MACE-MPA-0 (machine-learned potential) gives MgNiFe4O8 (R3m, No. 160) ((0001) plane strained biaxially by -0.8%) (remark: not the ground state) an energy relative to the unstrained cell of 1.360 meV/atom and a mean in-plane stress, positive in tension of -2.433 GPa. LDA predicts that θ-Al2O3 (C2/m) (-4.5% biaxial strain in the (001) plane, other dimensions held) has an energy relative to the unstrained cell of 52.63 meV/atom and a mean in-plane stress, positive in tension of -21.19 GPa. SevenNet-l3i5 (machine-learned potential) predicts that TaNbW5Mo (R3m, No. 160) ((0001) plane strained biaxially by -1.6%) has an energy relative to the unstrained cell of 9.284 meV/atom and a mean in-plane stress, positive in tension of -5.748 GPa. PW91 gives lithium zinc nitride (F-43m, No. 216) ((110) plane strained biaxially by +1.6%) an energy relative to the unstrained cell of 3.650 meV/atom and a mean in-plane stress, positive in tension of 3.681 GPa. MACE-MPA-0 (machine-learned potential) gives GeSiN2O (Cm, No. 8) ((001) plane strained biaxially by -1%) an energy relative to the unstrained cell of 2.370 meV/atom and a mean in-plane stress, positive in tension of -2.893 GPa. rigid-ion Morse (force field) gives Ba2ZrTiO6 (P4/mmm, No. 123) (under uniaxial strain of -0.8% in the [110] direction) an energy relative to the unstrained cell of 0.691 meV/atom and a uniaxial stress, positive in tension of -2.002 GPa. MACE-MPA-0 (machine-learned potential) predicts that TaW3C2N2 (Pmm2, No. 25) ((001) plane strained biaxially by +2%) has an energy relative to the unstrained cell of 16.45 meV/atom and a mean in-plane stress, positive in tension of 12.35 GPa. SevenNet-0 (machine-learned potential) gives MnFePtCo5 (Pmmm, No. 47) (under uniaxial strain of -3.6% in the [001] direction) an energy relative to the unstrained cell of 7.935 meV/atom and a uniaxial stress, positive in tension of -6.310 GPa.